First-principles data

vacuum-separated Hf0.5Zr0.5O2 (-111) slab containing 6 cation layers and constructed from the monoclinic structure (space group P21/c), Hf and Zr in alternate planes, with 2 H2O taken up on each face, doped with 1 Sr for Hf and 1 O vacancy per 44 Å² cell, dopants in the second cation layer at the face with the higher vacuum level before doping | r2SCAN+rVV10 (remark: not checked against measurements) | energy of solution of rock-salt SrO with formation of monoclinic HfO2: 1.470 eV per Sr
beta-Ga2O3 (C2/m), In on Ga's site next to Si on Ga's site, charge +1, at a 6-fold site of Ga and a 4-fold site of Ga, C1 symmetry, local vibrational mode: the highest of 4, mainly a stretch of O-Si | r²SCAN (remark: its lab check passed, but had no case like this) | harmonic vibrational frequency shift on substituting ³⁰Si for the defect's ²⁸Si: -10.9 1/cm | ¹⁶O → ¹⁸O isotope shift of the harmonic frequency for an O atom 1.64 Å from the defect Si atom: -22.3 1/cm